Calculated properties

iron germanide Fe2Ge (space group P-3m1, trigonal)
functional: DFT-r2SCAN
resistivity times mean free path along worst axis: 12.2 ×10⁻¹⁶ Ω m²
spin polarisation of current: 53 %

Ca6Sn2NCl (space group Fm-3m, cubic)
functional: r2SCAN+rVV10
formation energy: -1.22 eV per atom

BaPdSn2 (space group R-3m)
functional: DFT-r2SCAN
electrons per atom (filled shells, Sn 5p): 3.0
band centre from the Fermi level (filled shells, Sn 5p): -2.54 eV

Ba8Zn2Ga (space group C2/m)
functional: DFT-r2SCAN
elastic constant (C44): 7.1 GPa
elastic constant (C55): 3.1 GPa
elastic constant (C66): 10.0 GPa
elastic constant (C15): -4.0 GPa
elastic constant (C25): -0.2 GPa
elastic constant (C35): -2.2 GPa